First-principles data

Calculations on W on Hf's site next to interstitial O in HfZrO4 (Pc) (polar orthorhombic phase, Hf and Zr in alternate (001) planes, charge +1, spin 1/2, about C1 symmetry, nucleus: O with 1 W at 1.95 Å, 1 O at 1.97 Å and 2 Zr at 2.31 to 2.53 Å, part of the defect and with the most spin) with HSE06 (remark: this charge is never the stable one) yield a net p spin on the atom (in its PAW sphere) of 0.523 electrons.
With rev-vdW-DF2 with spin-orbit coupling, we obtain for a bilayer of ZrSSe (S-Zr-Se from the bottom) on PtSe2 in AbC AcB stacking (sites lettered from the bottom, anions in capitals, strained to a common lattice) (remark: not checked against measurements) a valence band maximum relative to the vacuum above (at Γ) of -5.598 eV, a share of the valence band maximum on layer 1 from the bottom of 98 %, a share of the valence band maximum on layer 2 from the bottom of 2 %, a conduction band minimum relative to the vacuum above (at M) of -5.399 eV, a share of the conduction band minimum on layer 1 from the bottom of 2 % and a share of the conduction band minimum on layer 2 from the bottom of 98 %.
With rev-vdW-DF2, we obtain for an isolated Cr adatom on the clean (001) surface of tetragonal β-Mo2N-type W2N (remark: the adatom is metastable, as it's lower once it enters or rearranges the surface; the surface is metastable, as it has a lower form) a distance to the nearest W atom (at its lowest site) of 2.73 Å, a height above the clean surface's outermost atom (at its lowest site) of 1.52 Å, a Bader charge (at its lowest site) of 0.23 e and a magnitude of its Hirshfeld spin moment (at its lowest site) of 3.79 μB.
With DD-PBE0 on HSE06 geometries, we obtain for Ga on Si's site next to interstitial Cu in α-quartz SiO2 (P3221) (charge -1, spin 1/2, about C1 symmetry, nucleus: Si with 4 O at 1.64 to 1.72 Å and 1 Cu at 2.34 Å, 2.34 Å from the atom with the most spin) (remark: this charge is never the stable one) a net spin on the atom (in its Voronoi cell) of 0.226 electrons.
With B3LYP-D4/C-PCM, we obtain for the first transition state for cleavage of the Si-N bond in the silicon nitride cluster model Si(NH2)3-NH2 by aqueous OH⁻ (4 further explicit waters, etchant at 1 mol/L, associative path; at this point: Si-O forms) a Si-N distance (bond to the leaving group) of 1.730 Å, a magnitude of the imaginary frequency of 126 cm-1, a Si-O distance (forming bond) of 2.554 Å and an angle between the forming bond and the bond to the leaving group of 80 degrees.
With HSE06 on r²SCAN geometries, we obtain for a Ga atom (neighbours O at 1.85, 1.95, 1.97 and 2.22 Å; H at 1.57 Å; nearest metal Ga at 3.10 Å; 1.57 Å from the defect) at interstitial H (charge -1; as H on metal; nearest metals Ga at 1.6 Å, Zn at 2.4 Å, Ga at 2.8 Å, Zn at 2.9 Å and Ga at 3.0 Å) in amorphous In-Ga-Zn oxide (In:Ga:Zn = 1:4:1) (remark: such values missed their lab check; a learned potential made the glass; usually not the lowest form at this charge) a quadrupole coupling C_Q of ⁷¹Ga of -27.2 MHz and a field-gradient asymmetry η of 0.35.
With r²SCAN ΔSCF on r²SCAN+rVV10 geometries, we obtain for a surface O atom (bonded to Zn and Ga, and to Ta of the adsorbate; 0.6 Å below the adsorbate-free surface's top heavy atom) beside the adsorbed product of the step O-H* + Ta(NtBu)(NEt2)3 → O-Ta(NtBu)(NEt2)2* + HNEt2 on OH-terminated amorphous InGaZnO4 (6.9 OH nm⁻²) (θ = 0.86 nm⁻²) (remark: its lab check passed, but had no case like this; one small patch, and a learned potential made the glass; the surface is metastable, as it has a lower form; the product may have lower forms) a core-level O 1s binding energy (from the vacuum level of the adsorbate-free surface, calibrated to one measured line) of 534.53 eV, a core-level O 1s binding-energy shift (relative to the substrate's own line) of -0.01 eV, an initial-state part of the O 1s shift (relative to the substrate's own line) of -0.26 eV and a final-state (screening) part of the O 1s shift (relative to the substrate's own line) of 0.25 eV.
Calculations on a copper atom occupying a zinc lattice site paired with an indium atom occupying a zinc lattice site in zinc oxide (ZnO) (charge +1, spin 1/2, about C1 symmetry, nucleus: O with 1 Cu at 1.91 Å and 3 Zn at 1.95 to 2.01 Å, 1.91 Å from the atom with the most spin) with HSE06 yield a principal ¹⁷O hyperfine value (smallest in size) of -6.56 MHz, a principal ¹⁷O hyperfine value (middle in size) of -7.13 MHz, a principal ¹⁷O hyperfine value (largest in size) of -39.2 MHz and a core-polarization part of the isotropic ¹⁷O hyperfine coupling of 8.36 MHz.
Calculations on a manganese atom occupying a niobium lattice site in niobium carbide (NbC) (Fm-3m, cubic) with r²SCAN yield a Bader charge of Mn of 1.28 e, a magnetic moment of Mn of 3.47 μB, a relaxation volume of -2.0 Å³ and a shortest Mn-C distance of 2.22 Å.
Calculations on migration of interstitial B along the Σ5 (210) symmetric tilt grain boundary about [001] in CsCl-structured NiAl with PBEsol (remark: not checked against measurements) yield a migration barrier (along [001]) of 1.53 eV, a migration barrier (along [1-20]) of 2.24 eV, a migration barrier in the easiest direction minus the bulk's of 1.37 eV and a migration barrier in the easiest direction minus the bulk's, plus the segregation energy of -1.76 eV.
With LAK + Landauer transport, we obtain for the (11-26)[1-100] symmetric tilt grain boundary in hcp Zr (remark: the same calculation in r2SCAN missed its lab check; a lower structure may exist; may depend on the cell's size) a specific resistance of 1.69 fΩ m², a mean electron reflection probability of 48.1 % and a Landauer conductance per area of 0.2839 ×10¹⁵ S/m².
Calculations on gaseous Hf(NEtMe)3 (name: tris(ethylmethylamido)hafnium) with G0W0@ωB97X-D3(BJ)//ωB97X-D3(BJ) (remark: not checked against measurements) yield a binding energy of occupied level 1 (counted from the highest, with levels of like energy grouped) of 5.4 eV, a binding energy of occupied level 2 (counted from the highest, with levels of like energy grouped) of 7.9 eV, a binding energy of occupied level 3 (counted from the highest, with levels of like energy grouped) of 8.3 eV, a binding energy of occupied level 4 (counted from the highest, with levels of like energy grouped) of 10.8 eV, a binding energy of occupied level 5 (counted from the highest, with levels of like energy grouped) of 11.2 eV and a binding energy of occupied level 6 (counted from the highest, with levels of like energy grouped) of 12.4 eV.
Calculations on gaseous ZrCl2(NH2)2 (name: diamidodichlorozirconium) with G0W0@ωB97X-D3(BJ)//ωB97X-D3(BJ) (remark: not checked against measurements) yield a binding energy of occupied level 7 (counted from the highest, with levels of like energy grouped) of 16.7 eV, a binding energy of occupied level 8 (counted from the highest, with levels of like energy grouped) of 24.0 eV, a binding energy of occupied level 9 (counted from the highest, with levels of like energy grouped) of 26.3 eV and a binding energy of occupied level 10 (counted from the highest, with levels of like energy grouped) of 37.7 eV.
Calculations on an O atom (bonded to 4 In at 2.12 to 2.23 Å) (the higher in coupling of 2 such) in amorphous In2O3 (pristine structure from quench run 7) with HSE06 on r²SCAN geometries (remark: such values missed their lab check; a learned potential made the glass) yield a quadrupole coupling C_Q of ¹⁷O of 2.25 MHz.
With RPBE//rev-vdW-DF2, we obtain for H transfer to the surface (Si2H6* → SiH3SiH2* + H*) on the Si-terminated (112) slab of tetragonal MoSi2 with a preadsorbed Br layer of 6.5 atoms nm⁻² (supercell area of 1.24 nm²) (remark: the layer has a lower arrangement that the search missed; the surface itself rearranges) an energy of the transition state relative to the gas-phase reactant of 2.12 eV.
With transition-state theory with Eckart tunneling on r²SCAN-D4//ωB97X-D3(BJ), we obtain for the gas-phase addition MoOCl4 + SiH3N(CH3)2 → Mo(N(CH3)2)(SiH3O)Cl4 (remark: not checked against measurements; may be far slower at low pressure) a log10 of the rate constant in cm³ molecule⁻¹ s⁻¹ (100 °C, high-pressure limit) of -24.8, a log10 of the rate constant in cm³ molecule⁻¹ s⁻¹ (200 °C, high-pressure limit) of -23.0, a log10 of the rate constant in cm³ molecule⁻¹ s⁻¹ (300 °C, high-pressure limit) of -21.8 and a log10 of the rate constant in cm³ molecule⁻¹ s⁻¹ (400 °C, high-pressure limit) of -20.9.
With TASK, we obtain for H_i close to the Ge(111)–GeO2 boundary (1.5 Å from interface 1 in a-GeO2, bonded to 1 O for q = +1 and to 1 O for q = -1) (remark: one site in one model; the H stays a proton, with its electrons on the stack's own atoms; the same calculation in HSE06 missed its lab check) an effective correlation energy U (charge 0) of 0.43 eV.
With ωB97M-V/SMD//B3LYP-D4 with no outer waters, we obtain for the VOF3(OH)²⁻ ion in water solution (distorted trigonal bipyramidal, doublet) a HOMO energy of -8.534 eV, a LUMO energy (may be a diffuse state) of 1.003 eV, a continuum solvation energy of -899.5 kJ/mol and a dipole moment (about the center of mass) of 2.15 D.
Calculations on a surface Ti atom (bonded to 9 Ti, and to C of the adsorbate; level with the adsorbate-free surface's top heavy atom) beside reacted SiMe3(NMe2) (split into C5H14NSi (on Ti) and H (on Ti)) on bare Ti(0001) slab (θ = 0.84 nm⁻²) with r²SCAN+rVV10 (remark: other products may be lower) yield a shortest bond length Ti-Ti of 2.77 Å, a longest bond length Ti-Ti of 2.97 Å and a bond length Ti-C (to the adsorbate) of 2.43 Å.
With r²SCAN+rVV10, we obtain for a bilayer of GaSe-type GaInSe2 (Se-Ga-In-Se from the bottom) in AbbA BaaB stacking (atomic planes listed from the bottom, A/B/C for anions and a/b/c for cations) an interlayer spacing between the facing atomic planes of 3.242 Å and an interlayer breathing mode of rigid layers of 24.1 cm-1.
With r²SCAN on HSE06 geometries, we obtain for a nitrogen atom occupying an oxygen lattice site paired with a niobium atom occupying a hafnium lattice site in monoclinic hafnium oxide (P2_1/c, monoclinic) (charge -1, spin 1/2, on the O site with 4 Hf at a mean 2.20 Å, about C1 symmetry, nucleus: Hf with 6 O at 2.06 to 2.25 Å and 1 N at 2.12 Å, 3.34 Å from the atom with the most spin, mean of 2 alike) (remark: hardly checked against measurements for such a metal; the isotropic part lacks core polarization) an isotropic ¹⁷⁷Hf hyperfine coupling a of 18.0 MHz and an axial ¹⁷⁷Hf hyperfine coupling b (A∥ = a + 2b) of -0.41 MHz.
With PBEsol ΔSCF on r²SCAN+rVV10 geometries, we obtain for a C atom (in a molecule with no bond to the surface; bonded to H and 2 C; one of 5 alike) of intact adsorbed PhSH on Ru(0001) surface with a monolayer of hydrogen adsorbed at fcc hollow sites (θ = 0.99 nm⁻²) (remark: not checked against measurements; a charge-transfer final state, so the main line may lie higher) a core-level C 1s binding-energy shift (relative to C bonded to H and 2 C in gaseous PhSH, a mean over 5 such atoms, after adding the adsorbate-free surface's work function) of -1.04 eV.
Calculations on the recoil ejection of AlCl from the surface of initially clean Al(100) surface with Cl at a coverage of 12.6 × 10¹⁴ cm⁻² (kick along the outward normal to the group fragment of 1 Al and 1 Cl as a whole with ligands that it shared with its neighbours, which has 4 Al-Al and 1 Cl-Al bonds to the surface and whose Al lies 3.74 Å below the highest atom, 1.27 nm² cell at 0 K) with r²SCAN+rVV10 on r²SCAN geometries (remark: the same calculation in r2SCAN missed its lab check on differences between elements' cohesive energies) yield a frozen-atom removal energy (to take neutral fragment of 1 Al and 1 Cl far away with every atom frozen) of 4.09 eV.
Calculations on gaseous NbHEt4 (name: tetraethylhydridoniobium) with binary-encounter-Bethe (BEB) theory on Hartree-Fock orbitals with an ωB97M-V threshold (remark: not checked against measurements) yield a total electron-impact ionization cross section at 10 eV of 0.349 Å², a total electron-impact ionization cross section at 12 eV of 1.57 Å², a total electron-impact ionization cross section at 15 eV of 4.23 Å², a total electron-impact ionization cross section at 20 eV of 10.5 Å², a total electron-impact ionization cross section at 30 eV of 19.6 Å² and a total electron-impact ionization cross section at 50 eV of 26.8 Å².
With r²SCAN+rVV10//rev-vdW-DF2, we obtain for SiF4 adsorbed on Ru/Si-terminated CsCl-type RuSi(110) precovered with 14.4 Si per nm² (supercell area of 0.97 nm²) (remark: the same calculation in rev-vdW-DF2 missed its lab check on clean surfaces) an adsorption energy (negative if bound) of -0.27 eV and a change in adsorption energy from the clean surface (positive if weaker) of 0.01 eV.
Calculations on those unreacted N-H bonds that were held in place (6 per cell) around the step N-H* + SiMe3(NMe2) → N-SiMe3* + HNMe2 on amorphous Si3N4 at surface coverages of 4.3 nm⁻² for NH2 and 4.3 nm⁻² for NH (1.2 nm² surface cell) with finite-field PBEsol (remark: not checked against measurements; one small patch, and a learned potential made the glass; the product may have lower forms; each bond is taken as a local mode) yield a summed infrared intensity of their stretches (after the step, field normal to the surface) of 83 km/mol.
Calculations on gaseous PEt3 (name: triethylphosphine) with binary-encounter-Bethe (BEB) theory on Hartree-Fock orbitals with an ωB97M-V threshold (remark: this method missed its lab check) yield a peak total electron-impact ionization cross section of 20.2 Å².
With rev-vdW-DF2, we obtain for Mo(CH2CHCHCH2)3 on Mo(110) with 11.4 preadsorbed O atoms per nm² (supercell area of 1.75 nm²) (remark: the layer has a lower arrangement that the search missed) a net Bader charge on the adsorbate of -0.12 e, a work function change on adsorption of -1.63 eV and a highest harmonic wavenumber of the adsorbate of 3110 cm-1.
With r²SCAN, we obtain for a Zn atom (bonded to 4 O; 2.93 Å from the defect) at interstitial H (charge -1; as H on metal; nearest metals Ga at 1.5 Å, Ga at 2.6 Å, Zn at 2.9 Å, Zn at 3.0 Å and Ga at 3.1 Å) in amorphous gallium zinc oxide with an atomic Ga:Zn ratio of 1:2 (remark: such values missed their lab check; a learned potential made the glass; usually not the lowest form at this charge; includes a lasting rearrangement of the glass) a quadrupole coupling C_Q of ⁶⁷Zn of 25.7 MHz and a field-gradient asymmetry η of 0.69.
With rev-vdW-DF2, we obtain for an ordered monolayer of the carboxylic acid C8H8O2 (R-COOH → RCOO* + ½ H2, R = benzyl) on adsorbate-free Ir(111) surface (areal density 5.24 nm⁻², 2-molecule supercell) (remark: not checked against measurements) a work function of the uncoated surface of 5.79 eV.
With HSE06//r²SCAN+rVV10, we obtain for Ge(100)-(2×1):H (one H on each dimer atom) with 6.3 H per nm² replaced by F (1.28 nm² supercell) (remark: r2SCAN+rVV10 missed its lab check on level shifts) a highest occupied level of the slab's upper half (relative to vacuum) of -7.54 eV and a lowest unoccupied level of the slab's upper half (relative to vacuum) of -5.86 eV.
With r²SCAN, we obtain for a Ga atom (bonded to 4 O; 2.54 Å from the defect) at an O vacancy holding one H (charge -1; as H on metal; the missing O was bonded to 1 In and 2 Ga; nearest metals Ga at 1.4 Å, Ga at 1.6 Å, In at 2.4 Å, Ga at 2.8 Å and Ga at 3.4 Å) in amorphous indium gallium oxide with an atomic In:Ga ratio of 1:5 (remark: not checked against measurements; a learned potential made the glass; metals trap two of the electrons, and in HSE06 such forms are almost never as stable as charge +1; without the cell's charged background, about 0.2 eV higher per unit of positive charge; with the core hole its sign may differ) an initial-state Ga 1s binding-energy shift (relative to its element's mean in the defect-free film) of -0.30 eV and an initial-state Ga 1s binding-energy shift (relative to the same atom without the defect) of -0.08 eV.